First-principles data

Crystal  Space group  Case  Functional  Remark  Result  experiment
tetragonal Cu₂ZrSc  #123  (110) surface, 6.8 Å thick layer  DFT-r2SCAN  -  work function 3.7 eV  -
trigonal ZrHf₂C₃  #164  (101̄0) surface, 11.3 Å thick layer  DFT-r2SCAN  -  density of states within about 0.2 eV of the Fermi level 0.452 states/eV per atom  -
Zr3Ge3N8  R-3m  neutral Zr vacancy (4-fold site), 28-atom cell  DFT-PBEsol  -  mean outward shift of the defect site's first shell of neighbours 0.269 Å; largest shift of a host atom 0.334 Å  -
LiBiO3  R-3c  -  DFT-PBE  -  formation energy -1.2 eV/atom  -
hexagonal As₂Si₃O₉  #176  freestanding sheet, 1 ML  DFT (LDA)  -  hole mass (harmonic mean over directions) 7.069 m_e  -
monoclinic Al₂Ga₃As₂Sb₃  #8  -  MACE-MPA-0 (machine-learned potential)  without LO-TO splitting  highest zone-center phonon frequency 307 cm-1  -
1T-tin disulfide  -  freestanding sheet, N = 2 layers  r2SCAN+D3(BJ)  -  ionization energy 7.0 eV  SnS2 (P-3m1): ionisation energy = 6.44 eV (single crystal, 300 K, slight surface contamination, possible band bending, XPS)
orthorhombic Al₃InCu₂  #42  -  DFT-PBE  -  density of states within about 0.2 eV of the Fermi level 0.363 states/eV per atom  -
trigonal Ag₃Ca₂Li  #164  -  DFT (LDA)  -  density of states within about 0.4 eV of the Fermi level 0.481 states/eV per atom; highest zone-centre vibration of the computed cell 273.0 cm⁻¹  -
monoclinic Ga₃In₃Sb₂As₄  #8  (010) surface, 12.8 Å thick layer  DFT (LDA)  -  electron affinity 4.2 eV  -
tetragonal TiGeO₄  #113  (001) surface, 5.9 Å thick layer  DFT-PBEsol  -  electron affinity 5.1 eV  -
rhombohedral PdNi  #166  (112̄0) surface, 3.9 Å thick layer  DFT-PBE  -  density of states within about 0.2 eV of the Fermi level 1.804 states/eV per atom; spin polarisation near the Fermi level -75.68 %; largest spin moment on one atom 0.946 μB  -
3R graphite (carbon)  -  freestanding sheet, 1 ML  rVV10  -  cleavage energy 0.4 J/m2  -
orthorhombic Al₂CuCo  #31  -  EAM (force field)  doubtful: it relaxed to a cell whose proportions differ from the given one's by over 8%  lowest optical phonon at the zone centre (negative if imaginary) 95.96 cm⁻¹  -
hexagonal PbTaSe₂  #187  -  DFT-r2SCAN  -  density of states within about 0.2 eV of the Fermi level 0.403 states/eV per atom; mean Fermi velocity 5.444 10⁵ m/s  -
monoclinic InAl₃O₆  #8  -  HSE06@PBE  -  theoretical band gap 4.8 eV  -